Formula, Symmetry, Method, Mean hole mass [mₑ]
Zn2SeS, "P-4m2, #115", "r2SCAN+rVV10, averaged at 300 K", 0.65
TiSn2O4, P42/mbc, "r2SCAN+rVV10, averaged at 300 K", 1.14